Computed values

We ran HSE06-D3(BJ)//r2SCAN+rVV10 on the reaction B2H6(g) → BH3* + BH3(g) (dissociative adsorption) at two neighbouring top atoms (bare Si and bare Si) on H/Si(111) surface, H-covered everywhere but the reaction site (in-plane supercell area 1.15 nm²) (remark: not checked against measurements) and found that its adsorption energy before reaction (negative if bound) is -0.37 eV and its reaction energy (from the separated reactants to the separated products) is 0.88 eV.